Task: estimate the PBEsol (partly with r²SCAN force constants) + T-matrix result for Ti on C's site in 3C-SiC [F-43m] (charge +2, Ti relaxed off the site, like an interstitial beside a vacancy) (remark: not checked against measurements; the defect's scattering is probably a little low; a weak resonance can come from the cell's size; from a small supercell, whose images affect the defect strongly).
Answer: resonance frequency for phonon scattering 5.1 THz